Formula & Space group & experimental value & Theory & Remark & Formation energy [eV atom⁻¹] \\
\hline
orthorhombic ordered In0.5Al0.5P0.5Sb0.5 & #25 & - & PBE & - & -0.23 \\
tetragonal ordered Sc0.5In0.5N & #123 & - & PBE & - & -0.72 \\
monoclinic Sc5Ga2N7 & #12 & - & MACE-MPA-0 (machine-learned potential) & - & -1.37 \\
tetragonal Ca2Pb3Si3 & #115 & - & r2SCAN+D3(BJ) & doubtful: it includes the strain energy of another functional's geometry & -0.03 \\
InNbP2Br2 & P2/m & - & vdW-DF-C09 & - & -0.34 \\
Al5P3As2 & I-4m2 & - & PBE & - & -0.57 \\
orthorhombic TiWCoAl & #47 & - & PBEsol & doubtful: it includes the strain energy of another functional's geometry & -0.14 \\
monoclinic Ge2BiSbTe5 & #8 & - & PBE & doubtful: it includes the strain energy of another functional's geometry & -0.07 \\
trigonal TaMoS3Se & #156 & - & LDA & doubtful: it includes the strain energy of another functional's geometry & -1.03 \\
gamma-germanium(IV) nitride & #227 & Ge3N4 (phase not stated): formation enthalpy -15.7 kcal/mol (298 K) & PBEsol+D3 & doubtful: it includes the strain energy of another functional's geometry & -0.28 \\
orthorhombic TiVGe4 & #22 & - & revPBE & - & -0.22 \\
tetragonal Li2HfWO6 & #83 & - & r2SCAN & doubtful: it includes the strain energy of another functional's geometry & -2.70 \\